Computed values

When SiClN(CH3)2 adsorbed on the (10-12) facet of NbSi2 with Si as the terminating layer is calculated with RPBE//rev-vdW-DF2 (remark: the same calculation in rev-vdW-DF2 missed its lab check), the formation energy referenced to gas-phase CH4, NH3, SiH4, HCl and H2 is 0.98 eV.

When cyclo[CCCH2CH2CCHCH2CH] adsorbed on Ru(0001) is calculated with RPBE//rev-vdW-DF2 (remark: the same calculation in rev-vdW-DF2 missed its lab check), the ΔE_form (ref. CH4(g) and H2(g)) is 9.96 eV.

When NH2 adsorbed on ethylbenzene-precovered Mo(110) (1.7 PhEt/nm²) (1.75 nm² cell, PhEt: ethylbenzene) is calculated with RPBE//rev-vdW-DF2 (remark: the same calculation in rev-vdW-DF2 missed its lab check on clean surfaces; the search may have missed a lower arrangement of the layer), the ΔE_form (ref. NH3(g) and H2(g)) is -0.46 eV.

We ran rev-vdW-DF2 on SiClI2 adsorbed on Si-terminated hexagonal MoSi2(10-11) (remark: this method missed its lab check; the surface itself rearranges; some starts fell apart, so it may be short-lived) and found that its formation energy with HCl(g), SiH4(g), HI(g) and H2(g) as reference species is -3.37 eV.

When a single Cl-for-O substitution in a low-density model of amorphous InGaZnO4 at 4.75 g/cm³ (at an O site originally bonded to Ga at 1.88 Å, In at 2.10 Å, In at 2.22 Å, Zn at 2.48 Å, Fermi level at the conduction band minimum, against ½Cl2 and ½O2) is calculated with HSE06 (relaxed in HSE06) (remark: a learned potential made the glass; not checked against measurements; one site in one model; may include the glass's own relaxation; includes a lasting rearrangement of the glass), the formation energy at charge -1 is 1.85 eV.

When adsorbed Mo(NH3)(CO)3 on β-phase Mo2N(001) with a mixed Mo–N termination is calculated with rev-vdW-DF2 (remark: this method missed its lab check), the formation energy relative to Mo(s), CH4(g), H2O(g), NH3(g) and H2(g) is 2.42 eV.

When Ta(CH3)Cl adsorbed on the (110) facet of Al3Ta with Al as the terminating layer is calculated with optB88-vdW//rev-vdW-DF2 (remark: the same calculation in rev-vdW-DF2 missed its lab check), the ΔE_form (ref. Ta(s), CH4(g), HCl(g), H2(g)) is -0.37 eV.

We ran HISS on interstitial O2 in amorphous In-Ga-O (In:Ga = 1:1) (at a site beside a void where it rests at charge 0 as a triplet O2 molecule, with O bonded to no metal, and O bonded to no metal, Fermi level at the conduction band minimum, against O2 gas) (remark: a learned potential made the glass; not checked against measurements, and a related check on crystals missed; without dispersion; one site in one model) and found that its formation energy at charge 0 is 1.23 eV, its formation energy at charge -1 is 0.17 eV and its formation energy at charge -2 is -0.70 eV.

We ran r2SCAN+rVV10 on a Se vacancy near the interface of amorphous HfO2 on monolayer WSe2 (1.6 Å into the monolayer WSe2 from interface 2, at a site bonded to 3 W, Fermi level at the VBM of monolayer WSe2, against trigonal Se) (remark: one site in one model; not checked against measurements) and found that its formation energy of the defect with charge q = 0 is 2.97 eV, its formation energy of the defect with charge q = -1 is 4.00 eV and its formation energy of the defect with charge q = -2 is 5.51 eV.

When an interstitial H2O (molecular or as 2 OH) in a-In-Ga-Zn-O with In:Ga:Zn = 5:1:6 (at a site beside a void where it rests at charge 0 as a whole molecule, with O bonded to Zn at 2.05 Å, Zn at 2.29 Å, Fermi level at the conduction band minimum, against water vapour) is calculated with HSE06 (remark: a learned potential made the glass; not checked against measurements, and a related check on crystals missed; without dispersion; one site in one model), the formation energy at charge 0 is -1.07 eV.

When fluorine interstitial defect in amorphous In-Ga-Zn oxide of metal composition In:Ga:Zn = 5:1:3 (at a site where it rests at charge -1 as a fluoride ion, with F bonded to In at 2.23 Å, Zn at 2.24 Å, In at 2.26 Å, Fermi level at the conduction band minimum, against ½F2) is calculated with HSE06 (remark: a learned potential made the glass; not checked against measurements; one site in one model), the formation energy at charge -1 is -2.83 eV.

We ran RPBE//rev-vdW-DF2 on CH3CH(CH3)NCHCNC(CH2)CH3 on Ni-terminated delta-Ni2Si(100) (axes b < a < c) (remark: the same calculation in rev-vdW-DF2 missed its lab check) and found that its energy of formation from CH4(g), NH3(g) and H2(g) is 10.10 eV.